Simulation summary

crystal  case  functional  remark  result
α-cristobalite SiO2(101) with 4.9 single silanols per nm²  reaction O-Zr(C5H5)(NMe2)2* + NH3 → O-Zr(NH2)(NMe2)2* + CpH (co-reactant's ligand exchange; following O-H* + ZrCp(NMe2)3 → O-Zr(C5H5)(NMe2)2* + HNMe2; the grafted Zr is bonded to one O of the surface), 1.63 nm² cell  transition-state theory on r2SCAN+rVV10  this method missed its lab check on barriers; a barrierless path may exist; a higher saddle may lie on the way; the products lie above the transition state  decadic logarithm of the unimolecular rate constant (s⁻¹) for reaction of the adsorbed complex at 300 °C 0.3; decadic logarithm of the unimolecular rate constant (s⁻¹) for reaction of the adsorbed complex at 400 °C 2.2
Ge(100)-(2×1), with one H on each dimer atom  reaction Ge-H* + ZrCp(NMe2)3 → Ge-Zr(C5H5)(NMe2)2* + HNMe2 (ligand exchange on a hydrogen-ended surface), 1.28 nm² cell  transition-state theory on ωB97M-V//r2SCAN+rVV10  not checked against measurements; a lower path may exist  log k (base 10, s⁻¹) referenced to the adsorbed state, T = 100 °C 7.1; log k (base 10, s⁻¹) referenced to the adsorbed state, T = 200 °C 8.3; log k (base 10, s⁻¹) referenced to the adsorbed state, T = 300 °C 9.1; log k (base 10, s⁻¹) referenced to the adsorbed state, T = 400 °C 9.7
Si(100)-(2×1), with one H on each dimer atom  reaction Si-H* + Al(OiPr)3 → Si-Al(OiPr)2* + iPrOH (ligand exchange on a hydrogen-ended surface), 1.18 nm² cell  transition-state theory on rev-vdW-DF2//r2SCAN+rVV10  not checked against measurements; crowded by its periodic images; the products lie above the transition state  decadic logarithm of the unimolecular rate constant (s⁻¹) for reaction of the adsorbed complex at 100 °C 2.6; decadic logarithm of the unimolecular rate constant (s⁻¹) for reaction of the adsorbed complex at 200 °C 4.8; decadic logarithm of the unimolecular rate constant (s⁻¹) for reaction of the adsorbed complex at 300 °C 6.3; decadic logarithm of the unimolecular rate constant (s⁻¹) for reaction of the adsorbed complex at 400 °C 7.3